Computed values

Crystal  Space group  System  Method  Remark  ΔEf [eV]
Cd4S3Se  P3m1, #156  neutral copper at an interstitial site, 32-atom supercell, referenced to the pure elements  r2SCAN  -  2.1
HfTi2N3  P-3m1, #164  neutral vacant titanium site, 24-atom supercell, referenced to the pure elements  PET-OMat-S (machine-learned potential)  -  3.0
K2SbNbO6  Pm  neutral O vacancy (site 5 of 5), 30-atom cell, from the pure elements  SevenNet-0 (machine-learned potential)  -  2.6
zinc-blende GaSb  F-43m, #216  neutral gallium-on-antimony antisite, 32-atom cell, Sb-rich growth conditions  PBEsol  doubtful  0.9